Computed values

crystal; case; method; remark; harmonic frequency [cm-1]
α-cristobalite SiO2(101) with 4.9 single silanols per nm²; band of the O-H stretch of weakly hydrogen-bonded OH bonded to Si (one mode per cell) at the reacting site after the step O-HfCl3* + H2Se → O-HfCl2(SeH)* + HCl (earlier: HfCl4 binds at O-H and loses Cl as HCl), 1.6 nm² cell; HSE06-D3(BJ); "such values missed their lab check in r2SCAN+rVV10; the product may have lower forms"; 3508